Simulation summary

Q: What does HSE06 give for the (10-1) surface of Ba2CaSnS4 [P2/m] (ending in S over BaSn, from the bulk band edges)?
A: The electron affinity χ is 2.1 eV.